Compound & System & Functional & Length of the new Al-O bond in the product [Å] \\
\hline
hydroxylated α-Al$_{2}$O$_{3}$(0001) surface (15.3 bridging OH nm⁻²) & reaction O-H* + AlMe2(OiPr) → O-AlMe(OiPr)* + CH4 (first ligand exchange), surface supercell of 1.37 nm² & r2SCAN+rVV10 & 1.75 \\